Calculated properties

Crystal	Space group	Case	Theory	Remark	Result
lanthanum bismuth oxide (La₂BiO₂)	I4/mmm, tetragonal	chlorine substitutional on oxygen, sublattice concentration 1/10	hybrid DFT (HSE06)	doubtful: the average over energy may be far from the value at the Fermi level itself, and can even change the other way	DOS within ~0.4 eV of E_F 0.067 states/eV per atom
A15 Nb₃Sn	Pm-3n, cubic	beryllium substitutional on tin, sublattice concentration 1/8	DFT (LDA)	-	DOS within ~0.4 eV of E_F 1.177 states/eV per atom
Nb-Pt-Ag compound Nb₆PtAg	Pm-3, cubic	nickel substitutional on platinum, sublattice concentration 1/4	hybrid DFT (HSE06)	-	DOS within ~0.4 eV of E_F 0.851 states/eV per atom
Ru-Rh compound RuRh₇	Fm-3m, cubic	-	DFT (r2SCAN)	-	DOS within ~0.4 eV of E_F 1.268 states/eV per atom
Ti₆N₂O	P-31m, trigonal	neutral interstitial titanium, 27-atom host supercell	DFT (LDA)	-	DOS within ~0.4 eV of E_F 0.712 states/eV per atom
Ge₅Si₂C	Pm, monoclinic	arsenic substitutional on germanium (site 3 of 5), sublattice concentration 1/20	GFN1-xTB (tight binding)	doubtful: a missing or small moment may come from starting with too little spin, or none	DOS within ~0.4 eV of E_F 0.240 states/eV per atom
V-In compound V₂In	I4/mmm, tetragonal	-	DFT (r2SCAN)	-	DOS within ~0.4 eV of E_F 0.777 states/eV per atom; G_H 90.42 GPa; VRH Young's modulus 224.5 GPa; C11 244.2 GPa; C12 117.9 GPa; C13 92.13 GPa
Zr-Ru-Au compound ZrRuAu₂	P4/mmm, tetragonal	neutral zirconium on the ruthenium site, 32-atom host supercell	DFT (r2SCAN)	doubtful	DOS within ~0.4 eV of E_F 0.396 states/eV per atom
calcium iridium platinum silicide (CaIrPtSi₂)	Cmme, orthorhombic	silver substitutional on iridium, sublattice concentration 1/6	DFT (r2SCAN)	-	DOS within ~0.4 eV of E_F 0.343 states/eV per atom
strontium palladium manganese germanide (SrPdMnGe₂)	I-4m2, tetragonal	-	mBEEF	-	DOS within ~0.4 eV of E_F 0.421 states/eV per atom; spin polarisation in the vicinity of the Fermi level 18.31 %; maximum atom-resolved spin moment 3.880 μB
Mg-Ga-Sn compound Mg₄GaSn₃	P4/mmm, tetragonal	neutral vacant tin site (site 2 of 2), 32-atom host supercell	DFT (r2SCAN)	doubtful	DOS within ~0.4 eV of E_F 0.393 states/eV per atom
L12 MnPt₃	-	gallium substitutional on platinum, sublattice concentration 1/24	DFT-PBEsol	-	DOS within ~0.4 eV of E_F 0.754 states/eV per atom; spin polarisation in the vicinity of the Fermi level 40.91 %; total spin magnetic moment of the cell 33.69 μB; maximum atom-resolved spin moment 3.791 μB
Pt-Zn-Al compound PtZn₂Al	P6₃/mmc, hexagonal	neutral aluminum on the zinc site, 32-atom host supercell	hybrid DFT (HSE06)	-	DOS within ~0.4 eV of E_F 0.178 states/eV per atom
AuCu14Zn	Amm2	neutral C interstitial, 48-atom cell	hybrid DFT (HSE06)	-	DOS within ~0.4 eV of E_F 0.227 states/eV per atom
LaPt4Zn	Cmmm	Cu substituting for Zn, 1 in 6	hybrid DFT (HSE06)	-	DOS within ~0.4 eV of E_F 0.339 states/eV per atom
scandium telluride (ScTe)	P6₃/mmc, hexagonal	-	hybrid DFT (HSE06)	-	DOS within ~0.4 eV of E_F 0.491 states/eV per atom
In-Sn compound In₅Sn₂	C2/m, monoclinic	-	HSE03	-	DOS within ~0.4 eV of E_F 0.453 states/eV per atom
Sc-Pd-Ag compound Sc₂Pd₂Ag	P4/mbm, tetragonal	neutral interstitial boron, 30-atom host supercell	r²SCAN+SOC	-	DOS within ~0.4 eV of E_F 0.576 states/eV per atom
Np-Al compound NpAl₄	C2/c, monoclinic	nickel substitutional on aluminum (12-fold site), sublattice concentration 1/24	DFT-PBEsol	not the ground state	DOS within ~0.4 eV of E_F 1.480 states/eV per atom; spin polarisation in the vicinity of the Fermi level 66.75 %; maximum atom-resolved spin moment 3.411 μB
CuAuSn	I4/mmm	Li substituting for Au, 1 in 10	TM	-	DOS within ~0.4 eV of E_F 0.314 states/eV per atom
Co-Ga compound CoGa₂	P4/mmm, tetragonal	-	DFT-PBEsol	-	DOS within ~0.4 eV of E_F 0.523 states/eV per atom
ordered Sn₀.₄Si₀.₂Ge₀.₄	Cm, monoclinic	-	TM	-	DOS within ~0.4 eV of E_F 0.088 states/eV per atom
magnesium nickel hydride (MgNiH₃)	Pm-3m, cubic	-	LAK	-	DOS within ~0.4 eV of E_F 0.123 states/eV per atom
Nb-Zn-Al compound Nb₂ZnAl₃	P6₃/mmc, hexagonal	-	MS1	-	DOS within ~0.4 eV of E_F 0.366 states/eV per atom
hexagonal Laves phase ZrV₂	-	molybdenum substitutional on vanadium (site 2 of 2), sublattice concentration 1/24	DFT-PBEsol	-	DOS within ~0.4 eV of E_F 1.508 states/eV per atom
ordered Hf₀.₅Ti₀.₅N	R3m, rhombohedral	-	r²SCAN+SOC	-	DOS within ~0.4 eV of E_F 0.367 states/eV per atom
TiSTe	P2/m, monoclinic	iodine substitutional on tellurium, sublattice concentration 1/8	HSEsol	-	DOS within ~0.4 eV of E_F 0.298 states/eV per atom
Cr2AlB2	Cmmm	-	DFT (r2SCAN)	-	DOS within ~0.4 eV of E_F 0.576 states/eV per atom
Ru-Cu-Zn compound RuCu₃Zn₄	P4/mmm, tetragonal	neutral ruthenium on the copper site (site 3 of 3), 32-atom host supercell	HISS	-	DOS within ~0.4 eV of E_F 0.261 states/eV per atom
WSiGe	Cmmm	-	DFT-PBEsol	-	DOS within ~0.4 eV of E_F 0.202 states/eV per atom
TiHfCN	Pmm2, orthorhombic	tin substitutional on titanium (next to 2 C and 4 N), sublattice concentration 1/8	DFT-PBEsol	-	DOS within ~0.4 eV of E_F 0.286 states/eV per atom
Mg-Co-Zn compound MgCoZn₁₁	P-1, triclinic	indium substitutional on zinc (next to 1 Co, 2 Mg and 9 Zn), sublattice concentration 1/22	rev-vdW-DF2	-	DOS within ~0.4 eV of E_F 0.361 states/eV per atom